DFT results

Q: What does vdW-DF3-opt2 give for PbGe2S3 in Cmc21?
A: The calculated E_gap is 0.90 eV.

Q: What does r2SCAN+rVV10 give for monoclinic Na3BP2 in C2/m?
A: The E_form is -0.42 eV/atom.

Task: estimate the r²SCAN result for orthorhombic As2O in Pmmn.
Answer: volume per atom 22.5 Å3/atom

Task: estimate the r²SCAN result for η-MgZn2.
Answer: solar absorptance α_s (flat surface) 23 %, plasmonic quality factor −ε_1/ε_2 at 250 nm 3.19, reflectivity at 250 nm 82 % and T_vis (daylight, 10 nm thick film) 10 %

Task: estimate the r2SCAN, for the best-conducting or the mean polarisation result for orthorhombic YBi2Te in Cmcm.
Answer: lowest plasmon energy (best-conducting or mean polarization) 15.30 eV

Task: estimate the r²SCAN result for tetragonal Zr3TiO8 in I-42m.
Answer: volume per atom 11.1 Å3/atom

Q: What does r²SCAN give for trigonal NbMoCN in P3m1?
A: The theoretical density is 8.37 g cm⁻³, the ΔE vs. competing phases is 90 meV atom⁻¹, the atomisation energy per atom is 6.78 eV/atom and the density of states at the Fermi level is 0.15 per eV per atom.

Q: What does vdW-DF3-opt2 give for KIF6 in R-3?
A: The calculated E_gap is 3.90 eV.